Calculated properties

* a-InGaZnO4 model prepared by cooling at 3 K/ps, Ga atom (bonded to 4 O; 2.66 Å from the defect) at an O vacancy holding two H (charge 0; as two H on metals; the missing O was bonded to 1 In, 1 Ga and 1 Zn; nearest metals Zn at 2.1 Å, In at 2.1 Å, Zn at 2.7 Å, Ga at 3.0 Å and Ga at 3.1 Å): r2SCAN (remark: such values missed their lab check; a learned potential made the glass) quadrupole coupling C_Q of ⁷¹Ga -18.9 MHz, field-gradient asymmetry η 0.19